Sr5IrSnN2 in P4/mmm, neutral Ir-on-Sn antisite, 36-atom cell, from the pure elements by PET-OMat-S (machine-learned potential) (remark: not the ground state) => formation energy 2.79 eV
BaTi4S8 in R-3m by PBEsol => density of states within about 0.4 eV of the Fermi level 0.484 states/eV per atom, shear modulus (Hill average) 28.52 GPa, Young's modulus (Hill average) 70.97 GPa, elastic constant C11 120.7 GPa, elastic constant C12 25.77 GPa, elastic constant C13 19.21 GPa
copper zinc silicon selenide in P1 by LDA => calculated band gap 0.28 eV; vs experiment: Cu2ZnSiSe4 (wurtz-stannite, Pmn21): band gap 2.2 eV (indirect, E parallel to c, extrapolated to 0 K)
Y6PbGeC2 in Fm-3m by HSE06 => density of states within about 0.4 eV of the Fermi level 0.380 states/eV per atom
VMoPt14 in P4/mmm, neutral platinum vacancy (Vac(Pt)) (site 1 of 5), periodic cell with 32 atoms by HISS => density of states within about 0.4 eV of the Fermi level 0.497 states/eV per atom, spin polarisation near the Fermi level -32.74 %, largest spin moment on one atom 2.033 μB
barium azide in P21/m, arsenic incorporated on the nitrogen sublattice (AsN) (site 5 of 6), 1 of 48 replaced by LDA (remark: doubtful: it includes the strain energy of another functional's geometry) => substitution energy 3.79 eV
La2Au in Pnma, (001) face, 4.7 Å thin film by HSE03 => calculated band gap 0.00 eV
TaMoRuCo2Rh3 in Pm by MACE-MPA-0 (machine-learned potential) => formation energy -0.25 eV/atom